- Nd₂SrO₄ (Pnma): r2SCAN V/N 15.9 Å³ per atom